Calculated properties

| Formula | Space group | Case | Method | Remark | Surface energy γ [J m-2] |
|---|---|---|---|---|---|
| Ti2TaRu6Al3 | P-3m1 | (10-10) surface, 7.4 Å film | DFT-PBEsol | - | 2.98 |
| RuCoCu2Al5 | Imm2 | (010) surface, 18.5 Å film | DFT (r2SCAN) | doubtful: it includes the strain energy of another functional's geometry | 1.46 |